{"compound": "one carbon atom on free-standing monolayer hexagonal BN with a six-atom pore (one missing hexagon)", "system": "where it comes down on the surface", "method": "r2SCAN+rVV10", "calculated electronic bandgap at the Gamma point (periodic sheet, 66 atoms) [eV]": 1.71}
{"compound": "one neon atom on suspended defect-free monolayer 1H-MoTe₂", "system": "noncovalently adsorbed", "method": "HSE06-D3(BJ) on r2SCAN+rVV10 geometries", "calculated electronic bandgap at the Gamma point (periodic sheet, 63 atoms) [eV]": 1.52}